Simulation summary

r2SCAN gives SnIn₂TeO₈ [Cmmm] (P = 4 GPa) (remark: without LO-TO splitting) an ω_max(Γ) of 784 cm⁻¹.
optPBE-vdW gives TeSe₂ [C2] (uniaxial [010] strain of +0.8%) (remark: doubtful: it relaxed to a cell whose proportions differ from the given one's by over 8%; without LO-TO splitting) an ω_max(Γ) of 173 cm⁻¹.